{"compound": "bare Ru(0001) surface", "system": "bis(ethylcyclopentadienyl)ruthenium adsorbed on a full inhibitor layer of iodoethane (bound by EtI → C2H4* + I* + ½ H2; 2.5 per nm²), less one molecule per cell,, 1.57 nm² periodic slab model", "method": "r²SCAN+rVV10", "shortest distance from the molecule's C to the surface's Ru [Å]": 2.40, "height of the precursor's Ru above the undisturbed layer's top heavy atom [Å]": 2.0, "net Bader charge of the adsorbed molecule [e]": -0.07}